BEEF-vdW predicts that Sc8Ge2N2Se3S (#12) has an atomic volume of 18.3 Å^3/atom.
DFT-PBEsol predicts that CoPt7 (#225) (+2% biaxial strain in the (001) plane) has an atomic volume of 14.8 Å^3/atom.
SOGGA predicts that MgCu7S5Se3 (P3m1) has an atomic volume of 18.3 Å^3/atom.
DFT-PBEsol gives TiVGe2 (#25) (+3% biaxial strain in the (100) plane) an atomic volume of 15.3 Å^3/atom.
DFT-r2SCAN gives Cs3K3H4F2 (#5) an atomic volume of 25.9 Å^3/atom.
DFT (LDA) gives ThCr2Si2-type BaRu2As2 (#139) an atomic volume of 20.3 Å^3/atom.
DFT (LDA) predicts that Pd5PbAs (#123) (-1.6% biaxial strain in the (001) plane) has an atomic volume of 15.8 Å^3/atom.
PET-OMat-S (machine-learned potential) predicts that NbVBr6 (#225) has an atomic volume of 35.3 Å^3/atom.